Computed values

one additional F atom incorporated in an amorphous Ti47N33O20 matrix, averaged over cells
functional: r²SCAN
remark: not checked against measurements; a site's energy may be too low, if the glass itself settled; a most stable site has a host atom moved to another place, and a lower one may have been missed; the glass itself settled at a site, which makes this unsure; the glass itself settled at a saddle, which makes this unsure; a cell of the glass isn't fully settled; the settled glass's own saddles weren't calculated, which makes the barrier unsure; a learned potential made the glass
ZPE contribution to the diffusion activation energy: 0.00 eV